DFT results

Calculations on the neutral point defect Zn_Cd in a sheet of Zn2CdSe3 (supercell of 36 atoms) with GGA-PBEsol yield an ionization potential of 5.94 eV.
With GGA-PBEsol, we obtain for the RhGeTe(100) surface (Pbca) (thickness t = 9.5 Å) an ionization potential of 4.76 eV.
Calculations on the BiAgBa(100) surface (P4/nmm) (thickness t = 7.5 Å) with LDA yield an ionization potential of 3.34 eV.
Calculations on the ZnHg2Te3(010) surface (Cc) (thickness t = 20.3 Å) with N12 yield an ionization potential of 4.66 eV.
When AgCl (Fm-3m) is measured, the ionisation energy is 7.55 eV (UPS). Calculations on the rock salt silver(I) chloride(001) surface (Fm-3m) (thickness t = 16.3 Å) with PBE0@PBE yield an ionization potential of 7.06 eV.
With r²SCAN+D3(BJ), we obtain for a two-dimensional (2D) nanosheet of ScSb3Se4Te2 (Cm) (1-layer slab) (remark: doubtful) an ionization potential of 5.81 eV.
Calculations on the rhombohedral barium cerium oxide(11-20) surface (R-3c) (thickness t = 9.4 Å) with GGA-PBEsol yield an ionization potential of 4.97 eV.
With HSE, we obtain for the AlGaNAs(100) surface (Pmn21) (thickness t = 5.2 Å) an ionization potential of 5.54 eV.
With PBEsol+D3, we obtain for Ge substituting for P (site 2 of 4) in a sheet of SiP2 (1 in 32) an ionization potential of 5.39 eV.
With LDA, we obtain for the Ga2In2BAs5(11-20) surface (R3m) (thickness t = 4.0 Å) an ionization potential of 5.35 eV.
With r²SCAN, we obtain for the Ca2BaBr6(11-20) surface (P-31m) (thickness t = 11.0 Å) an ionization potential of 7.25 eV.
Calculations on the neutral point defect V_O (next to 1 Ge and 2 Pd) in a sheet of Pd2GeO6 (supercell of 27 atoms) with LAK (remark: doubtful) yield an ionization potential of 7.59 eV.
Calculations on the ilmenite nickel titanium oxide(11-20) surface (thickness t = 7.5 Å) with LDA+U (remark: not the ground state) yield an ionization potential of 6.79 eV.
Calculations on the NH4At(110) surface (P-43m) (thickness t = 12.3 Å) with r²SCAN+D3(BJ) yield an ionization potential of 5.11 eV.
With GGA-PBEsol, we obtain for the SnInBr3(11-20) surface (R3c) (thickness t = 8.0 Å) an ionization potential of 5.73 eV.
Calculations on the TiWSi2C4(11-20) surface (P3m1) (thickness t = 6.3 Å) with HSE12s yield an ionization potential of 4.47 eV.
Calculations on a sheet of As2S2Se (P21/c) (2 layers) with HSE06+D3 yield an ionization potential of 6.21 eV.
Calculations on the anticotunnite lithia(010) surface (thickness t = 7.7 Å) with HSE12s yield an ionization potential of 4.99 eV.
Calculations on the Sr3SeTe2(001) surface (Immm) (thickness t = 13.8 Å) with optB88-vdW yield an ionization potential of 4.16 eV.
Calculations on a two-dimensional (2D) nanosheet of molybdenum dioxydichloride (MoO2Cl2) (Pmc21) (1-layer slab) with r²SCAN+rVV10 yield an ionization potential of 8.43 eV.
With LDA, we obtain for the Zn4CdS5(100) surface (Imm2) (thickness t = 5.8 Å) an ionization potential of 6.25 eV.
Calculations on the wolframite-type nickel(II) molybdate(001) surface (thickness t = 9.7 Å) with GGA-PBEsol (remark: not the ground state) yield an ionization potential of 6.24 eV.
With HSE, we obtain for the Al2GeTe(110) surface (I-42d) (thickness t = 14.8 Å) an ionization potential of 5.20 eV.
Calculations on a two-dimensional (2D) nanosheet of ZnAs2F12 (P-1) (2 ML) with r²SCAN+D3(BJ) yield an ionization potential of 11.17 eV.